Simulation summary

## Rb2PtSe2 (space group #71)
r²SCAN+rVV10 results
density: 5.19 g/cm³
cohesive energy: 3.51 eV/atom

## ThOCl (space group #129)
DFT-r2SCAN results
density: 8.55 g/cm³
energy above competing phases: 232 meV/atom
cohesive energy: 6.30 eV/atom
states at Fermi level: 0.58 per eV per atom

## ScMgCd2 (space group Fm-3m)
DFT-r2SCAN results
density: 5.84 g/cm³
energy above competing phases: -37 meV/atom
cohesive energy: 2.25 eV/atom
states at Fermi level: 0.35 per eV per atom

## NbCuP2 (space group #122)
DFT-r2SCAN results
density: 4.54 g/cm³
energy above competing phases: 473 meV/atom
cohesive energy: 4.42 eV/atom
states at Fermi level: 0.20 per eV per atom

## SrMg2Bi2 (space group #164)
DFT-r2SCAN results
density: 5.73 g/cm³
energy above competing phases: -107 meV/atom
cohesive energy: 2.72 eV/atom

## LaFeGe3 (space group #107)
DFT-r2SCAN results
density: 7.13 g/cm³
energy above competing phases: 30 meV/atom
cohesive energy: 4.49 eV/atom
states at Fermi level: 0.32 per eV per atom

## RbB2F7 (space group #113)
r²SCAN+rVV10 results
density: 2.96 g/cm³
energy above competing phases: 3 meV/atom
cohesive energy: 5.14 eV/atom

## TlPdTe (space group P213)
DFT-r2SCAN results
density: 9.58 g/cm³
energy above competing phases: 80 meV/atom
cohesive energy: 3.10 eV/atom
states at Fermi level: 0.40 per eV per atom